Computed values

We ran HSEsol on a neutral N interstitial in Sc2MnPt9 in P4/mmm (24-atom cell) and found that its net spin moment of the cell is 11.9 μB and its largest spin moment on one atom is 4.326 μB.
When a slab model of the (010) surface of Ge<sub>9</sub>C (~8 Å thick, outermost Ge replaced by Sn) is calculated with DFT (r2SCAN) (remark: doubtful: this method may have relaxed the cell to another structure than the given one), the ionization potential is 4.64 eV.
When a P<sub>O</sub> center (site 4 of 4) in SnAl<sub>4</sub>O<sub>7</sub> in Pmn2<sub>1</sub> (substitution level 1/28) is calculated with DFT-PBEsol, the net spin moment of the cell is 1 μB and the largest spin moment on one atom is 0.372 μB.
When a neutral Zn vacancy (site 1 of 7) in MgZn7S5Se3 in Cm (32-atom cell) is calculated with DFT-PBEsol (remark: doubtful), the net spin moment of the cell is 0.389 μB and the largest spin moment on one atom is 0.071 μB.
When RbAgH<sub>2</sub>Br<sub>4</sub> in I222 is calculated with DFT-PBEsol, the volume is 27.1 Å³ per atom.
We ran DFT (r2SCAN) on the melilite-type Be<sub>2</sub>Y<sub>2</sub>SiO<sub>7</sub>(100) surface (film thickness 3.6 Å) and found that its electron affinity is 1.84 eV.
We ran r²SCAN+SOC on a P<sub>Sb</sub> center in a sheet of GeSbTe<sub>3</sub> (substitution level 1/8) and found that its work function is 4.94 eV.
We ran r²SCAN+D3(BJ)-ATM on the KAgSe(100) surface in P4/nmm (film thickness 8.9 Å) and found that its electron affinity is 2.52 eV.
When a neutral Pt<sub>i</sub> center in Y<sub>3</sub>PtAl<sub>3</sub>Ge<sub>2</sub> in P-62m (27-site supercell, all Δμ = 0 relative to the elemental phases) is calculated with DFT-PBEsol, the formation energy is 1.94 eV.
We ran DFT (r2SCAN) on an Ag<sub>W</sub> center in MnP-type WP in Pnma (substitution level 1/16) and found that its density of states within about 0.4 eV of the Fermi level is 0.439 states/eV per atom.
We ran LAK on Mg3RhZn8 in R3m (remark: doubtful: it includes the strain energy of another functional's geometry) and found that its formation energy is -0.19 eV per atom.
When the (001) surface of SnGeO4 in C2/m (22.3 Å film) is calculated with DFT-PBEsol, the calculated smallest direct gap is 2.264 eV.
When Ga<sub>7</sub>PAs<sub>5</sub>Sb in Cm is calculated with DFT-PBEsol, the calculated widest gap near the Fermi level is 0.311 eV and the calculated gap between filled and empty levels is 0.311 eV.
We ran hybrid DFT (HSE06) on a neutral Te<sub>i</sub> center in Na<sub>6</sub>OTe<sub>2</sub> in P-3m1 (27-site supercell, all Δμ = 0 relative to the elemental phases) (remark: doubtful: it includes the strain energy of another functional's geometry) and found that its formation energy is 1.21 eV.
We ran DFT (LDA) on CrGe in P6/mmm and found that its density of states within about 0.2 eV of the Fermi level is 0.864 states/eV per atom.
When Ru3Ga2Al in Cmmm is calculated with PET-OMAD-S (machine-learned potential), the bulk modulus is 207 GPa.